Calculated properties

* Pt5Pd2NiSi8 in Pm, no. 6, +1.2% axial strain in the [010] direction: PET-OMat-S (machine-learned potential) energy relative to the unstrained cell 0.767 meV/atom, uniaxial stress, positive in tension 1.409 GPa
* LuRu3B2 in P6/mmm, no. 191, (0001) biaxial strain, ε = -1.5%: PET-OMat-S (machine-learned potential) energy relative to the unstrained cell 7.463 meV/atom, mean in-plane stress, positive in tension -6.280 GPa
* SnCd2Se3 in I4/mmm, no. 139, +2.4% biaxial strain parallel to (100), zero out-of-plane strain: PET-OMAD-S (machine-learned potential) energy relative to the unstrained cell 11.39 meV/atom, mean in-plane stress, positive in tension 2.998 GPa
* rock-salt scandium nitride, (001) biaxial strain, ε = -1.5%: DFT-LDA energy relative to the unstrained cell 7.955 meV/atom, mean in-plane stress, positive in tension -8.128 GPa
* GeSSe, 2D slab, +4% in-plane biaxial strain: WC (remark: doubtful: it includes the strain energy of another functional's geometry) energy relative to the unstrained cell 41.32 meV/atom
* Si4GeC3 in P-43m, no. 215, -3% biaxial strain parallel to (110), zero out-of-plane strain: SevenNet-0 (machine-learned potential) energy relative to the unstrained cell 25.98 meV/atom, mean in-plane stress, positive in tension -11.41 GPa
* Hf2ZrSiO8 in I-4m2, no. 119, (001) biaxial strain, ε = +1.5%: DFT (PBEsol) energy relative to the unstrained cell 5.640 meV/atom, mean in-plane stress, positive in tension 5.115 GPa
* InAlO3 in R32, +0.5% biaxial strain in the (0001) plane: MACE-MPA-0 (machine-learned potential) energy relative to the unstrained cell 0.680 meV/atom, mean in-plane stress, positive in tension 1.994 GPa